bixbyite In₂O₃ (Ia3̄, #206), N_O–Ge_In, charge +3, spin 1/2, on the In site with 6 O at a mean 2.19 Å, about C1 symmetry, nucleus: In with 5 O at 2.09 to 2.17 Å, 3.03 Å from the atom with the most spin by DD-PBE0 on HSE06 geometries (remark: the isotropic part lacks core polarization) => isotropic hyperfine coupling constant a_iso for ¹¹⁵In -17.7 MHz, ¹¹⁵In anisotropic HF coupling A_aniso (A∥ = A_iso + 2A_aniso) 1.84 MHz
ZnGaInO₄ (P2/m, #10), point defect Cr_Ga, Ga and Zn ordered in rows, charge +1, spin 1, about Cs symmetry, nucleus: In with 6 O at 2.16 to 2.27 Å, 3.61 Å from the atom with the most spin by r²SCAN on HSE06 geometries (remark: the isotropic part lacks core polarization) => isotropic hyperfine coupling constant a_iso for ¹¹⁵In 22.9 MHz, ¹¹⁵In anisotropic HF coupling A_aniso (A∥ = A_iso + 2A_aniso) 1.39 MHz